Calculations on the recoil ejection of H from the surface of initially clean Cu(111) surface with H at a coverage of 1.5 × 10¹⁴ cm⁻² (outermost surface H, 3-fold coordinated to Cu, kicked straight out along the normal, lateral cell area 0.66 nm², 0 K) with r²SCAN molecular dynamics (remark: this method missed its lab check on differences between elements' cohesive energies; from the kinematics of one elastic head-on hit from behind, so not a sputtering threshold) yield a minimum He ion energy needed to transfer the threshold recoil energy of 4.13 eV, a minimum Ne ion energy needed to transfer the threshold recoil energy of 14.6 eV, a minimum Ar ion energy needed to transfer the threshold recoil energy of 27.6 eV, a minimum Kr ion energy needed to transfer the threshold recoil energy of 56.5 eV, a minimum Xe ion energy needed to transfer the threshold recoil energy of 87.8 eV and a minimum incident electron energy to transfer the threshold recoil energy of 1.22 keV. Calculations on the recoil ejection of H from the surface of AlN(10-10) with a single F on each outermost Al and a single H on each outermost N (hydrogen at a depth of 0.64 Å from the slab's highest atom, attached through 1 H–N bond, recoiling perpendicularly outward, 0 K, 0.93 nm² cell) with r²SCAN molecular dynamics (remark: not checked against measurements; from the kinematics of one elastic head-on hit from behind, so not a sputtering threshold) yield a minimum He ion energy needed to transfer the threshold recoil energy of 8.34 eV, a minimum Ne ion energy needed to transfer the threshold recoil energy of 29.6 eV, a minimum Ar ion energy needed to transfer the threshold recoil energy of 55.9 eV, a minimum Kr ion energy needed to transfer the threshold recoil energy of 114 eV, a minimum Xe ion energy needed to transfer the threshold recoil energy of 177 eV and a minimum incident electron energy to transfer the threshold recoil energy of 2.46 keV. With r²SCAN molecular dynamics, we obtain for the recoil ejection of W from the surface of initially bare W(110), then modified (added H: 3.5 per nm²) (kick along the outward normal to the W atom, which has 10 W-W and 1 W-H bonds to the surface and lies 1.06 Å below the highest atom, 0.85 nm² cell at 0 K) (remark: this method missed its lab check on differences between elements' cohesive energies; the free atom's calculated spin isn't the real one's; it passes close to another atom; from the kinematics of one elastic head-on hit from behind, so not a sputtering threshold) a minimum He ion energy needed to transfer the threshold recoil energy of 129 eV, a minimum Ne ion energy needed to transfer the threshold recoil energy of 30.2 eV, a minimum Ar ion energy needed to transfer the threshold recoil energy of 18.4 eV, a minimum Kr ion energy needed to transfer the threshold recoil energy of 12.5 eV, a minimum Xe ion energy needed to transfer the threshold recoil energy of 11.1 eV and a minimum incident electron energy to transfer the threshold recoil energy of 577 keV. Calculations on the recoil ejection of Hf from the surface of clean m-HfO₂(-111) (velocity given to the Hf atom at 25° from the outward normal, random unshadowed azimuth, Hf-O bonds to the surface: 6, 0.91 Å beneath the highest atom, 1.31 nm² cell, T = 0 K) with r²SCAN molecular dynamics (remark: not checked against measurements; may be off, as the trajectory didn't conserve energy well; from the kinematics of one elastic head-on hit from behind, so not a sputtering threshold) yield a minimum He ion energy needed to transfer the threshold recoil energy of 328 eV, a minimum Ne ion energy needed to transfer the threshold recoil energy of 77.1 eV, a minimum Ar ion energy needed to transfer the threshold recoil energy of 47.1 eV, a minimum Kr ion energy needed to transfer the threshold recoil energy of 32.4 eV, a minimum Xe ion energy needed to transfer the threshold recoil energy of 28.8 eV and a minimum incident electron energy to transfer the threshold recoil energy of 1100 keV. Calculations on the recoil ejection of F from the surface of α-cristobalite SiO₂(101) slab bearing 4.9 fluorine atoms per square nanometer (F recoil at polar 50° from the outward normal, random open azimuth, F outermost with 1 F-Si bond to the surface, 1.63 nm² slab cell, 0 K) with r²SCAN molecular dynamics (remark: not checked against measurements; a weaker kick sends it skimming sideways, and might free it in the end; from the kinematics of one elastic head-on hit from behind, so not a sputtering threshold) yield a minimum He ion energy needed to transfer the threshold recoil energy of 15.1 eV, a minimum Ne ion energy needed to transfer the threshold recoil energy of 8.67 eV, a minimum Ar ion energy needed to transfer the threshold recoil energy of 9.91 eV, a minimum Kr ion energy needed to transfer the threshold recoil energy of 14.4 eV, a minimum Xe ion energy needed to transfer the threshold recoil energy of 19.6 eV and a minimum incident electron energy to transfer the threshold recoil energy of 70.2 keV.